Calculated properties

- extra Fe atom in organosilicate glass (SiCOH) with one methyl group to each Si, for q = 0, averaged over cells with only the lowest-energy site of each counted: r2SCAN (remark: this method missed its lab check; the glass is a bond-switching model) distance between Fe and the closest atom 1.64 angstrom